Computed values

compound, system, functional, remark, reaction energy at infinite separation of the adsorbed species [eV]
the reaction cyclo[C(CH2CH3)(SiI2)CHCHCHCH]* → cyclo[C(CH2CH3)(SiI)CHCHCHCH]* + I* on Ni/Si-terminated NiSi(010) (axes b < a < c), -, optB88-vdW//rev-vdW-DF2, not checked against measurements, -0.29
BH2N(C(CH3)(NCH3))(CH3)* → Me-amd* + BH2* on the Co(0001) surface, "Me-amd: N,N'-dimethylacetamidinate", RPBE//rev-vdW-DF2, "not checked against measurements; a lower, chelated state may have been missed", 0.68
reaction TiCpCl* → TiCl* + (Cp)* on Si/Ti-terminated Ti5Si3(0001), -, rev-vdW-DF2, this method puts whole depositions too far uphill; the program warned about an electronic state, 0.27
formation of 2 H* from surface-bound H2 on the (110) facet of Mo with an adlayer of 1.7 acetylacetonate ligands per nm², "1.75 nm² cell, acac: acetylacetonate", RPBE//rev-vdW-DF2, not checked against measurements; the search may have missed a lower arrangement of the layer, -1.19